DFT results

## CaGe2O5 (Pbam), substitutional Au on the Ge site (6-fold site), site fraction 1/8
HLE16 results
net spin magnetic moment per cell: 0.999 μ_B
largest on-site spin moment: 0.415 μ_B

## WRb2ClBr5 (I4mm), neutral vacant Br site (site 1 of 2), supercell of 36 atoms
rMS-RPBEl results
remark: doubtful: a missing or small moment may come from starting with too little spin, or none
density of states within about 0.4 eV of the Fermi energy: 0.867 states/eV per atom

## MoO2Cl2, H substituting for O (site 2 of 2) in a sheet, 1 in 8
HSE06 results
ionisation energy: 7.26 eV

## Zn3Hg4CdTe8 (Cmm2), neutral Hg interstitial, supercell of 32 atoms
TM results
remark: doubtful
net spin magnetic moment per cell: 0.245 μ_B
largest on-site spin moment: 0.059 μ_B

## In3PAs2 (I-4m2)
PET-MAD-S 1.6+D3(BJ) (machine-learned potential) results
frequency of the lowest Γ-point optical mode (negative values denote imaginary frequencies): 51.19 cm-1

## Ga2PtRh3 (P2/m), neutral vacant Pt site, 24-atom cell, μi = μi(pure element)
OFR2 results
remark: doubtful: it includes the strain energy of another functional's geometry
energy of formation: 1.81 eV

## CsLi2H6N3 (Cmcm), Ge substituting for N (5-fold site), 1 in 12
HSE06 results
calculated largest spacing between adjacent energy levels near the Fermi level: 1.945 eV
calculated electronic gap between occupied and empty levels: 1.945 eV
net spin magnetic moment per cell: 1 μ_B
largest on-site spin moment: 0.341 μ_B

## Zn4RhZr5 (P4/mmm), neutral interstitial B, 40-atom cell, μi = μi(pure element)
MACE-MPA-0 (machine-learned potential) results
energy of formation: 0.57 eV